V_O near the interface of orthorhombic HfO<sub>2</sub> with its (100) face on amorphous SiO<sub>2</sub>, orthorhombic HfO<sub>2</sub>, 1.8 Å from interface 2, Hf CN = 3 by DFT-HSE06 (remark: one site in one model) -> total spin magnetization in charge state +1 1 Bohr magnetons, shortest distance between Hf atoms on opposite sides of the vacancy, charge state +1 3.43 Å, Hirshfeld spin population of the most spin-polarized atom, Hf, charge state +1 0.27 Bohr magnetons
a Si vacancy with added 3 H near the interface of SiO2 on the polar faces of 4H-SiC, 0.7 Å into the 4H-SiC from interface 1, the Si face, (0001), of 4H-SiC against SiO2 by DFT-HSE06 (remark: one site in one model) -> total spin magnetization in charge state +1 0.00 Bohr magnetons